Simulation summary

orthorhombic Hg4AsI5 [Cmce]; r²SCAN+rVV10; magnetic moment 0.00 μB per atom
hexagonal GdCuGe [P-6m2]; r²SCAN; magnetic moment 2.46 μB per atom